Calculated properties

We ran LAK on r2SCAN geometries on an O atom (bonded to 2 Ga and 1 Zn; 1.92 Å from the defect) at interstitial H (charge +1; as a hydroxyl; nearest metals Ga at 2.4 Å, In at 2.7 Å, Ga at 2.8 Å, Zn at 2.9 Å and Ga at 2.9 Å) in a-InGaZnO<sub>4</sub> (low density, 5.53 g/cc) (remark: such values missed their lab check; a learned potential made the glass; the sign means little, as η is near 1) and found that its quadrupole coupling C_Q of ¹⁷O is -3.66 MHz.